Calculated properties

HSE06 hybrid DFT predicts that the titanium interstitial (Ti_i) in diamond-cubic germanium [Fd-3m] (at the measured lattice, charge +2, spin 1, about C3v symmetry, nucleus: Ge with 4 Ge at 2.43 to 2.52 Å and 1 Ti at 2.61 Å, 2.61 Å from the atom with the most spin) (remark: the isotropic part lacks core polarization) has a ⁷³Ge principal hyperfine coupling constant of smallest magnitude of 1.25 MHz, an intermediate-magnitude principal value of the ⁷³Ge hyperfine tensor of 1.25 MHz and a largest-magnitude principal value of the ⁷³Ge hyperfine tensor of 2.46 MHz.

PBEsol on r2SCAN geometries predicts that one impact of a neutral 50 eV Ar atom on F- and NH-bearing β-Si3N4(0001) (6.0 and 6.0 per nm² respectively) (incident along the normal, on a line that passes 0.15 Å from H 0.7 Å above the top and 0.52 Å from N 0.2 Å below the top, slab at 0 K) (remark: not checked against measurements; one trajectory, not a mean) has an energy of the relaxed post-impact slab and all outgoing species at rest, relative to the initial slab plus the isolated projectile of 5.05 eV.

detailed balance with unit sticking on r2SCAN+rVV10//rev-vdW-DF2 gives Al(C2H5)I2* on Al/Cu-terminated θ-CuAl2(101) (remark: the same calculation in rev-vdW-DF2 missed its lab check on binding energies; some starts fell apart, so it may be short-lived) a log10(k_des/s⁻¹) at 200 °C of -4.0, a log10(k_des/s⁻¹) at 300 °C of -0.3 and a log10(k_des/s⁻¹) at 400 °C of 2.3.

harmonic transition-state theory on r2SCAN+rVV10//rev-vdW-DF2 predicts that SiH2Cl2* → SiHCl2* + H* on the Si-terminated tetragonal WSi2(112) surface with 9.6 CO/nm² preadsorbed (1.24 nm² cell) (remark: the same calculation in rev-vdW-DF2 missed its lab check on clean surfaces' barriers; the surface itself rearranges; the layer rearranges into a lower form than its reference; the layer has a lower arrangement that the search missed; counts from the reactant's rearranged layer; the top may be too high, as its layer is in a higher form than the reactant's; the search may have missed a lower arrangement of the layer; may include a further rebuilding of the surface; the layer is metastable; only an estimate, as no saddle converged) has a log10 of the forward rate coefficient in s⁻¹ at 200 °C of -6.8, a log10 of the forward rate coefficient in s⁻¹ at 300 °C of -3.7 and a log10 of the forward rate coefficient in s⁻¹ at 400 °C of -1.4.

B2GP-PLYP-D3(BJ)//ωB97X-D3(BJ) gives gaseous Cu(allyl) (name: (allyl)copper) (remark: not checked against measurements) an adiabatic electron affinity of 0.58 eV and an E(neutral) − E(anion) at the anion's equilibrium geometry of 0.63 eV.

HSE06 on r2SCAN geometries predicts that a metal with a share of the trapped electrons at an O vacancy (charge 0) in amorphous In-Ga-O with In:Ga = 1:2 (remark: such values missed their lab check, which had only other elements; a learned potential made the glass; some sites may ionize in a larger cell; some sites include a lasting rearrangement of the glass) has an average magnitude of C_Q = e²qQ/h for ¹¹⁵In over 25 sites where the species is In of 317 MHz, a lowest absolute value of C_Q(¹¹⁵In) across 25 sites occupied by indium of 111 MHz, a largest absolute ¹¹⁵In quadrupole coupling constant C_Q among 25 sites where the atom is In of 523 MHz, a 1σ scatter of absolute ¹¹⁵In C_Q values over 25 sites occupied by In of 104 MHz, a mean absolute ¹¹⁵In NQCC (C_Q) for the 5 sites with 3 O in the first coordination shell of 387 MHz and a mean absolute ¹¹⁵In NQCC (C_Q) for the 14 sites with 4 O in the first coordination shell of 289 MHz.

rev-vdW-DF2 predicts that SiH3CH3 adsorbed on silicon-terminated CoSi2(111) with a precoverage of 4.0 cyclopentadienyl per nm² (1.49 nm² cell) (remark: this method missed its lab check on clean surfaces; the layer has a lower arrangement that the search missed) has an adsorption energy, with more negative values meaning stronger binding of -0.34 eV.

r2SCAN meta-GGA predicts that B on Ga's site next to interstitial F in wurtzite GaN [P63mc] (charge -1, C3v symmetry, local vibrational mode: the highest of 7, shared by the defect's B and F) has a vibrational frequency in the harmonic approximation of 1161 1/cm, a harmonic wavenumber ν̃ after ¹¹B → ¹⁰B isotope substitution of the defect boron atom of 1198 1/cm and a harmonic wavenumber after ¹⁴N → ¹⁵N isotope substitution at an N site 2.16 Å from the defect F atom of 1160 1/cm.

HSE06 hybrid DFT predicts that B on Be's site next to interstitial H in wurtzite BeO [P63mc] (in its lowest form at each charge) (remark: not checked against measurements) has a hydrostatic strain-induced shift in formation energy for charge state q = 0 at ΔV/V = -1.5% of 90 meV, a hydrostatic strain-induced shift in formation energy for charge state q = 0 at ΔV/V = +1.5% of -89 meV, an E_form(ε_biax = -2%) − E_form(ε_biax = 0), (001) plane, q = 0 of 201 meV, an E_form(ε_biax = +2%) − E_form(ε_biax = 0), (001) plane, q = 0 of -231 meV, a formation enthalpy change of the defect in charge state 0 with uniaxial loading along [100] to -1% strain, preferred orientation of -6 meV and a formation enthalpy change of the defect in charge state 0 with uniaxial loading along [100] to +1% strain, preferred orientation of -65 meV.

dielectric-dependent range-separated hybrid r2SCAN gives Zr_Mo with adjacent adsorbed H in monolayer 2H-MoTe2 without substrate (remark: the same atoms are lower as another defect; such values missed their lab check) a (0/−) CTL above the VBM of 0.79 eV, a (0/−) CTL below the CBM of 1.11 eV and a (0/-1) charge transition level relative to the vacuum level of -4.61 eV.

PBEsol + harmonic transition-state theory on rescaled r2SCAN geometries and vibrations gives P migration by the interstitial mechanism in TiSi [Pnma] (in the slowest direction, along [001]) (remark: not checked against measurements; most of the impurity would be trapped at vacancies, so a measured diffusivity would be lower) a base-10 logarithm of the diffusivity D (m²/s) at 100 °C of -36.5, a base-10 logarithm of the diffusivity D (m²/s) at 400 °C of -23.0, a base-10 logarithm of the diffusivity D (m²/s) at 800 °C of -16.7, an apparent activation energy of the diffusion coefficient at 400 °C of 2.24 eV and a log₁₀[D₀/(m² s⁻¹)] at 400 °C of -6.2.

r2SCAN with HSE06 band edges gives interstitial Pd in zinc-blende GaP [F-43m] (with the pure elements as reservoirs) (remark: a lower state may be missing; not checked against measurements) a formation energy (EF = Eg/2) of 1.41 eV and a favored charge state for the Fermi level at the gap center of 0.00 e.

HSE06 on r2SCAN geometries gives an In atom (bonded to 6 O; 2.70 Å from the defect) at interstitial H (charge +1; as a hydroxyl; nearest metals Ga at 2.3 Å, Zn at 2.5 Å, Ga at 2.7 Å, In at 2.7 Å and Ga at 3.0 Å) in amorphous In-Ga-Zn oxide (In:Ga:Zn = 3:2:1) (remark: such values missed their lab check, which had only other elements; a learned potential made the glass) a C_Q (e²qQ/h) of ¹¹⁵In of -311 MHz.

r2SCAN molecular dynamics gives the recoil ejection of In from the surface of clean (110) surface of InAs (kick along the outward normal to the In atom, which has 3 In-As bonds to the surface and lies 0.72 Å below the highest atom, 1.57 nm² cell at 0 K, one trajectory after a recoil of 6.49 eV) a height of the In atom above its initial position at 139.29 fs of 3.56 Å, a height of the In atom above its initial position at 162.51 fs of 4.01 Å, a height of the In atom above its initial position at 193.27 fs of 4.54 Å and a height of the In atom above its initial position at 227.64 fs of 5.08 Å.

rev-vdW-DF2 gives the band of the C-O stretch of O bonded to C and two Mo (the lower in wavenumber of 2 such; one mode per cell) at the reacting site after the step W(CO)6 → W(CO)5* + CO* on clean Mo(110) (1.1 nm² cell) (remark: not checked against measurements; the product may have lower forms) an infrared band strength per cell for out-of-plane polarisation of 1.1 km/mol.

ωB97M-V with measured sublimation enthalpies and rev-vdW-DF2's formation energy of the solid gives the reaction Ti(CH3)2Cp2(g) + 2 SiH3CH3(g) → TiSi2(s) + 14/3 CH3CCH(g) + 14/3 H2(g) (remark: this method missed its lab check) a reaction enthalpy ΔH at T = 298 K of 7.43 eV.

DD-r2SCAN predicts that the arsenic-nitrogen pair (As_Si–N_i) in diamond cubic silicon [Fd-3m] (net spin 0 μB at charge +2 and 1 μB at charge +1) (remark: one charge is never the lowest (negative U); the pair isn't bound at some charges; such barriers missed their lab check, and real ones can be far lower) has a classical h⁺ capture barrier (CCD curve crossing, q_initial = +1) of 0.00 eV and a Marcus hole-capture barrier, q = +1 of 0.00 eV.

HSEsol predicts that the gallium-hydrogen pair (Ga_Si–H_i) in quartz (silica) [P3221] (in its lowest form at each charge) (remark: the pair may not be bound; not checked against measurements) has an Ω_rel for q = -2 with EF at the valence-band maximum of 21.5 Å3, a relaxation volume of the defect with charge -2, electron chemical potential at the CBM of -11.8 Å3, a gradient of formation energy against tensile biaxial strain, (001) plane, charge -2, p-type limit (EF at VBM) of -98 meV/%, a strain derivative of the defect formation energy for uniaxial stress along [100] (tensile strain positive), charge state -2, EF at the VBM, minimum over defect orientations of -58 meV/% and a maximum strain derivative of the defect formation energy over orientations, uniaxial tension along [100], charge state -2, Fermi level at the VBM of -36 meV/%.

r2SCAN meta-GGA gives an N vacancy close to the SiO2/GaN interface for the two polar orientations of GaN (3.9 Å into the GaN from interface 1, the Ga face, (0001), of GaN against SiO2) (remark: one site in one model; the same calculation in HSE06 missed its lab check) an ε(+1/0) − E_VBM, GaN of 2.24 eV.

r2SCAN+rVV10 gives the reaction GeH4(g) + H* → GeH3* + H2(g) (exchange with a surface group; the molecule's Ge atom gives one of its own H atoms to the leaving group, and takes the surface's) at a surface Sn atom next to Ge on Ge(001)-2x1:H (2.56 nm² cell) (remark: not checked against measurements; the path's product lies well above the lowest) an Ea,rev (from adsorbed products) of 1.37 eV.

r2SCAN+rVV10 gives WF6 on unpassivated, bare Nb(110) (coverage 0.81 per nm², intact) (remark: this method missed its lab check; partly dissociated, with a bond stretched by over 18%; at best metastable, as a reacted form is lower in r2SCAN+rVV10) an Ead (negative values indicate attraction to the surface) of -3.16 eV.

HSE06 hybrid DFT predicts that the tantalum-vacancy pair (Ta_Hf–Va_O) in HZO [Pc] (polar orthorhombic phase, Hf and Zr in alternate (001) planes, charge -2, spin 1/2, on the O site with 1 Hf and 2 Zr at a mean 2.11 Å, about C1 symmetry, nucleus: Zr with 6 O at 2.03 to 2.31 Å, 3.06 Å from the atom with the most spin) (remark: hardly checked against measurements for such a metal; the isotropic part is numerically unsure by about 3 MHz; the isotropic part lacks core polarization) has a ⁹¹Zr principal hyperfine coupling constant of smallest magnitude of -12.5 MHz, an intermediate-magnitude principal value of the ⁹¹Zr hyperfine tensor of -19.2 MHz and an A(⁹¹Zr) principal value (largest in magnitude) of -34.8 MHz.

r2SCAN meta-GGA gives an In atom (bonded to 7 O; to 6 O without the defect; 3.71 Å from the defect) at an O vacancy holding one H (charge -1; as H on metal; the missing O was bonded to 1 Ga and 3 Zn; nearest metals Ga at 1.8 Å, Zn at 1.9 Å, Zn at 2.5 Å, Zn at 2.9 Å and Zn at 3.3 Å) in amorphous In-Ga-Zn-O (In:Ga:Zn = 2:1:3) (remark: not checked against measurements; a learned potential made the glass; it may ionize in a larger cell; metals trap two of the electrons, and in HSE06 such forms are almost never as stable as charge +1; without the cell's charged background, about 0.2 eV higher per unit of positive charge; with the core hole its sign may differ) an initial-state In 1s core-level shift (CLS) from the mean In binding energy in the defect-free film of 0.09 eV and an initial-state contribution to the In 1s binding energy shift, referenced to the same atom with no defect present of -0.10 eV.

HSE06 hybrid DFT gives Ir on Ga's site in beta-Ga2O3 [C2/m] (charge +2, spin 1, on the Ga site with 6 O at a mean 2.00 Å, about Cs symmetry, nucleus: Ga with 4 O at 1.82 to 1.90 Å, 3.41 Å from the atom with the most spin, mean of 2 alike) a nuclear quadrupole coupling constant (NQCC) of gallium-69 of 25.1 MHz, an EFG asymmetry parameter η of 0.09, a spin density integrated over the atom's Voronoi cell of 0.000 electrons, a spin-up minus spin-down s occupation in the atom's PAW sphere of -0.001 electrons, a p-orbital spin population in the atom's PAW sphere of -0.001 electrons and a d contribution to the site's PAW-sphere spin magnetisation of 0.002 electrons.

RPBE//rev-vdW-DF2 predicts that (CH3)2NNH2* → CH3N(CH2)NH2* + H* on Cp-precovered Rh(111) (1.9 Cp/nm²) (1.57 nm² cell) (remark: any barrier to entering the layer is left out) has an apparent activation barrier, referenced to the gas-phase reactant of 1.07 eV.

HSE06 hybrid DFT gives Au_ad on free-standing ML 2H-WSe2 at 4% tensile biaxial strain (remark: such sites, shapes and spins missed their lab check) a height of the Au atom above the outermost atomic plane (q = 0) of 2.39 Å, a q_Bader(Au), charge state 0 of -0.12 e, a M_tot (spin only, q = -1) of 0.0 Bohr magnetons, a nearest-neighbour Au–Se distance in charge state -1 of 2.95 Å, a height of the Au atom above the outermost atomic plane (q = -1) of 2.24 Å and a q_Bader(Au), charge state -1 of -0.42 e.

r2SCAN meta-GGA predicts that an O vacancy near the Si4O5N2-on-Si(001) interface after S addition to the defect (0.3 Å into the amorphous Si4O5N2 from interface 1) (remark: one site in one model; shallow levels aren't counted) has a charge state stable for all Fermi levels in the Si band gap of 0.00 e.

r2SCAN+rVV10 gives Ruddlesden-Popper Sr4Ti3O10 with 1 Pb for Sr in 2 formula units (stress-free, space group P1) (remark: not checked against measurements) a maximum O displacement from the ideal position of 0.18 Å.

r2SCAN meta-GGA gives an added Mo atom in a-Ga2O3 (charge +4, Fermi level at mid-gap, mean over cells' lowest sites) (remark: not checked against measurements; a learned potential made the glass; charge or spin leaves the guest in some cells) a solution energy with respect to elemental bulk Mo of -2.76 eV.

r2SCAN meta-GGA predicts that a Zn atom (bonded to 4 O; 2.09 Å from the defect) at an O vacancy (charge 0; the missing O was bonded to 1 Ga and 2 Zn; nearest metals Zn at 1.6 Å, Ga at 1.6 Å, Zn at 2.1 Å, Zn at 3.3 Å and Ga at 3.3 Å) in amorphous In-Ga-Zn-O (In:Ga:Zn = 1:1:2) (remark: not checked against measurements; a learned potential made the glass; includes a lasting rearrangement of the glass; with the core hole its sign may differ) has an initial-state Zn 1s core-level shift (CLS) from the mean Zn binding energy in the defect-free film of 0.61 eV and an initial-state contribution to the Zn 1s binding energy shift, referenced to the same atom with no defect present of 0.57 eV.

HSE06 on r2SCAN geometries gives silicon diffusion by exchange with a vacancy in niobium carbide [Fm-3m] (on C's site, paired with a vacancy of C) (remark: not checked against measurements; a hybrid on so coarse a k-mesh is unreliable in a metal; activation energies built on it missed their lab check) a barrier to long-range 3D migration of 2.34 eV and a peak energy of the highest impurity–vacancy exchange step, measured from the most strongly bound impurity–vacancy pair of 2.34 eV.

DFT (PBEsol) gives a step kink (step edge ∥ [011]) on the (100) surface of cobalt [Fm-3m] (unreconstructed, from the vicinal (11 -2 1) surface with kinks 7.3 Å apart and terraces 9.0 Å wide, for the Co atom with 11 neighbours within 2.94 Å) an outward relaxation perpendicular to the vicinal surface relative to the bulk-terminated position of 0.03 Å, an average relative bond-length change Δd/d_bulk of -0.6 %, a centroid of the occupied d-projected DOS with respect to EF of -2.30 eV and a magnetic moment on the atom of 1.65 Bohr magnetons.